With r2SCAN, we obtain for the (10-11) facet of χ-WCo3 (outermost layer 2 Co, subsurface WCo) a surface energy σ of 3.15 J/m².

With HSE06, we obtain for the F_i-Al_Si complex in Si (remark: shallow levels aren't counted) a most favorable charge state for all E_F from VBM to CBM of 0 e.

Calculations on Hf migration by the interstitial mechanism in ZnSe (F-43m) (zinc-blende, charge +4) with HSE06 (remark: In r2SCAN a form with the displaced host atom further from the guest, or the host further rearranged, lies up to 0.1 eV below the lowest compact form) yield a 3D migration barrier of 0.93 eV.

Calculations on Dy on Rb's site in Rb2SbB3O8 (P21/c) (site 4e at 0.21 0.1 0.42) with r2SCAN with HSE06 band edges (remark: further charges may be stable) yield an E_ZPL (electron capture, initial charge +1) of 3.20 eV, a Franck–Condon relaxation energy on electron trapping by the +1 charge state of 1.60 eV, a mean phonon energy ħω for electron capture at q = +1 of 70 meV, a classical barrier for nonradiative electron capture in the +1 charge state of 0.40 eV, a luminescence peak if a centre of charge +1 captures an electron radiatively of 1.60 eV and an emission linewidth at 300 K for electron capture by the +1 charge state of 0.84 eV.